First-principles data

La3Al4Sn2 in #12 / optB88-vdW / theoretical bandgap: 0.00 eV
ZrGe2N4 in #122 / HSE / theoretical bandgap: 3.99 eV
In2ZrCl6 in #12 / SOGGA / theoretical bandgap: 2.34 eV
Mg5Rh6Bi in #65, (010) slab, 13.2-Å-thick slab / GGA-PBEsol / theoretical bandgap: 0.00 eV
NiAu4Cu5 in P4/mmm, (110) surface, 6.2 Å film / r²SCAN / theoretical bandgap: 0.00 eV
Ga5NPAs3 in #8, (010) slab, 5.7-Å-thick slab / HSEsol / theoretical bandgap: 1.38 eV
Ta2MoPd in #123, (110) slab, 4.6-Å-thick slab / HSEsol / theoretical bandgap: 0.00 eV
Ti2CrIr in P4/mmm / HSE12s / theoretical bandgap: 0.00 eV
Co3Pt4Cu in #123 / HSE / theoretical bandgap: 0.00 eV
Ta2Mo4RuIr in #47 / HSE / theoretical bandgap: 0.00 eV
Ga2NAs in #160, (11-20) slab, 7.2-Å-thick slab / GGA-PBEsol / theoretical bandgap: 0.51 eV
VOCl in #59, two-dimensional (2D) nanosheet, layer count 2 / DFT-LDA / theoretical bandgap: 0.00 eV [experimental value: bulk VOCl (Pmmn): band gap = 2.1 eV]
SnSiGe2 in #164 / SOGGA / theoretical bandgap: 0.00 eV
Pd2Cu7AlSn2 in Imm2 / BLYP / theoretical bandgap: 0.00 eV
HfAu5Ag2 in #69 / vdW-DF-cx / theoretical bandgap: 0.00 eV
V-phase Sc2AlSi2, (100) slab, 9.8-Å-thick slab / HSE / theoretical bandgap: 0.00 eV